Computed values

RPBE predicts that ordered NaBiS1.5Te0.5 (Cm) (remark: doubtful: it includes the strain energy of another functional's geometry) has a formation enthalpy of -0.63 eV atom⁻¹. DFT-PBE predicts that RuNi (R-3m) has a formation enthalpy of 0.16 eV atom⁻¹. DFT-PBEsol predicts that ordered Ta0.5Nb0.5C (P4/mmm) has a formation enthalpy of -0.66 eV atom⁻¹. PET-MAD-S 1.6+D3(BJ) (machine-learned potential) gives ordered Mg0.25Zn0.25Cd0.5F2 (Immm) a formation enthalpy of -2.84 eV atom⁻¹.